First-principles data

Compound; Symmetry; Functional; Mean atomic volume [Å³/atom]
KNaN2Cl; #12; DFT-PBEsol; 19.7